{"formula": "one N atom on free-standing graphene with a six-atom hole (one ring) whose 6 rim atoms are replaced by N", "xc": "rev-vdW-DF2 on r2SCAN+rVV10 geometries", "remark": "barely checked against measurements", "binding energy (at its deepest site, against the free atom, positive if bound) [eV]": 2.35, "energy relative to ½ N2 (at its deepest site) [eV]": 2.77, "energy relative to an adatom on the pristine sheet (at its deepest site) [eV]": -1.56}
{"formula": "ZrO2:Ba (Pca2₁, 3.12% cation-site substitution, 1.56% of O sites vacant for charge balance)", "case": "Zr31BaO63 SQS (one configuration), (001) film, in-plane strain -1% biaxial, single domain, long axis labelled 1, polarization axis labelled 3 with its sense taken from the fluorite parent", "xc": "r2SCAN+rVV10", "remark": "not checked against measurements", "elastic constant C44 [GPa]": 87, "elastic constant C55 [GPa]": 89, "elastic constant C66 [GPa]": 122}
{"formula": "F–H bond scission of HF* to F* + H* over the Si termination of tetragonal MoSi2(112)", "xc": "harmonic transition-state theory on rev-vdW-DF2", "remark": "this method missed its lab check on barriers; the surface itself rearranges", "log10 of the forward rate constant in s⁻¹ (200 °C)": 9.0, "log10 of the forward rate constant in s⁻¹ (300 °C)": 9.4, "log10 of the forward rate constant in s⁻¹ (400 °C)": 9.7, "log10 of the backward rate constant in s⁻¹ (300 °C, per site at unit coverages)": -6.7, "log10 of the reaction probability per collision from the gas (300 °C)": -2.3}
{"formula": "clean NiSi(010) surface (indexed in Pnma with b as the shortest axis)", "case": "surface Ni atom (bonded to H and 4 Si, and to Si of the adsorbate; 0.2 Å above the adsorbate-free surface's top heavy atom) beside intact adsorbed SiH2(NMe2)2, adsorbed at a surface density of 0.89 × 10¹⁴ per cm²", "xc": "r2SCAN ΔSCF on r2SCAN+rVV10 geometries", "remark": "its lab check passed, but had no case like this; the thin slab distorts; the surface is metastable, as it has a lower form", "core-level Ni 2p3/2 binding-energy shift (relative to the substrate's own line) [eV]": -0.03, "initial-state part of the Ni 2p3/2 shift (relative to the substrate's own line) [eV]": -0.13, "final-state (screening) part of the Ni 2p3/2 shift (relative to the substrate's own line) [eV]": 0.10}
{"formula": "OH-terminated amorphous InGaZnO4 (6.9 OH nm⁻²)", "case": "O atom (in HMgO; bonded to H and Mg, and to Zn of the surface) of the adsorbed product of the step O-Mg(C5H5)* + H2O → O-Mg(OH)* + CpH (earlier: MgCp2 binds at O-H and loses Cp as CpH), adsorbed at a surface density of 0.86 × 10¹⁴ per cm²", "xc": "r2SCAN ΔSCF on r2SCAN+rVV10 geometries", "remark": "its lab check passed, but had no case like this; one small patch, and a learned potential made the glass; the surface is metastable, as it has a lower form; the product may have lower forms", "core-level O 1s binding energy (from the vacuum level of the adsorbate-free surface, calibrated to one measured line) [eV]": 536.11, "core-level O 1s binding-energy shift (relative to the substrate's own line) [eV]": 1.56, "initial-state part of the O 1s shift (relative to the substrate's own line) [eV]": -0.07, "final-state (screening) part of the O 1s shift (relative to the substrate's own line) [eV]": 1.63}
{"formula": "wurtzite GaN", "sg": "P6_3mc, no. 186", "case": "native N interstitial, total magnetization (μB): 2 for q = +1, 1 for q = 0", "xc": "HSE06", "remark": "such energies were too low in their lab check", "vertical emission energy if radiative (electron capture at charge +1) [eV]": 0.34, "vertical photoionization energy (electron release from charge 0) [eV]": 2.24, "vertical emission energy if radiative (hole capture at charge 0) [eV]": 0.97, "vertical photoionization energy (hole release from charge +1) [eV]": 2.88}
{"formula": "O-site Cl in amorphous In-Zn mixed oxide ([In]:[Zn] = 1:2)", "case": "O site originally coordinated by Zn (1.88 Å) and two In (2.03, 2.05 Å), EF at the CBM, referenced to ½Cl2 and ½O2", "xc": "r2SCAN", "remark": "a learned potential made the glass; not checked against measurements; one site in one model; the ion has left its site, so it's more like an interstitial near a neutral vacancy; in a larger cell the conduction band may take its electrons; includes a lasting rearrangement of the glass", "formation energy (charge -1) [eV]": 2.59}
{"formula": "the reaction PtCl2(CO)2(g) + 3 SiH2Cl2(g) → PtSi(s) + 2 SiCl4(g) + 2 CO(g) + 3 H2(g)", "xc": "r2SCAN+rVV10//rev-vdW-DF2", "remark": "this method missed its lab check, putting depositions too far uphill", "electronic reaction energy [eV]": -2.03, "reaction free energy with each gas at 1 bar (200 °C) [eV]": -3.64, "reaction free energy with each gas at 1 bar (300 °C) [eV]": -3.93, "reaction free energy with each gas at 1 bar (400 °C) [eV]": -4.22}